Calculated properties

Within r2SCAN, N-doped Pca2₁ Hf0.5Zr0.5O2 with N substituting on 3.12% of the anion sublattice and compensating O vacancies on 1.56% of O sites (Hf16Zr16O61N2 SQS (one configuration), (001) film, in-plane strain -2% biaxial, single domain, long axis labelled 1, polarization axis labelled 3 with its sense taken from the fluorite parent) (remark: not checked against measurements; functionals disagree widely) is found to have a piezoelectric constant e33 of -0.39 C/m².